Computed values

compound & case & functional & remark & Bader charge on Hf in the ground state [e] & QTAIM charge of Hf in the presence of the core hole, including the hole's charge [e] \\
\hline
bare (1̄11) surface of monoclinic HfO₂ & surface Hf atom (bonded to 5 O, and to 2 F of the adsorbate; 0.8 Å below the adsorbate-free surface's top heavy atom) beside reacted WF6 (split into F5W (on Hf and O) and F (on Hf)), at a coverage of 0.76/nm² & r²SCAN on r²SCAN+rVV10 geometries & other products may be lower & 2.71 & 2.86 \\